First-principles data

We ran r2SCAN+rVV10 on a surface O atom (bonded to 3 Ga; 4.1 Å below the adsorbate-free surface's top heavy atom) beside intact adsorbed AlCl3 on amorphous InGaZnO4 with 6.9 OH groups/nm² (at a coverage of 0.86/nm²) (remark: one small patch, and a learned potential made the glass; the surface is metastable, as it has a lower form; a bond of the surface opens) and found that its minimum O–Ga bond length is 1.86 angstrom and its longest O–Ga bond length is 2.11 angstrom.